{"compound": "La2ScGaO6", "space_group": "Fm-3m, #225", "method": "MACE-MPA-0 (machine-learned potential)", "energy of formation [eV/atom]": -3.15}